DFT results

1. rock-salt calcium sulfide, (001) facet, 5.6 Å slab: PW91 IP 4.98 eV
2. MgHgZnTe3 in Imm2, #44, (100) facet, 8.9 Å slab: DFT (PBEsol) IP 5.25 eV
3. InGaAlAs3 in Imm2, #44, (010) facet, 6.2 Å slab: HSE06@PBE IP 5.36 eV
4. BaSeS3 in P21/m, #11, (001) facet, 13.6 Å slab: RPBE IP 4.83 eV